Computed values

Q: What does LDA give for 4-layer WS2 with AbA BcB CaC AbA stacking (stacking notation starts at the bottom, capitals mark anions) (remark: not checked against measurements; the LDA lacks long-range dispersion)?
A: The binding energy per pair of adjacent layers is 12.11 meV Å⁻².

Q: What does HSE06 on r2SCAN geometries give for an O atom (bonded to 2 In, 1 Ga and 1 Zn; 2.71 Å from the defect) at an O vacancy (charge +2; the missing O was bonded to 2 In and 1 Ga; nearest metals In at 2.2 Å, In at 2.5 Å, Ga at 3.0 Å, Ga at 3.1 Å and In at 3.3 Å) in amorphous In-Ga-Zn-O (In:Ga:Zn = 3:1:2) (remark: such values missed their lab check; a learned potential made the glass; includes a lasting rearrangement of the glass)?
A: The ¹⁷O quadrupole coupling C_Q (eQV_zz/h) is 3.23 MHz.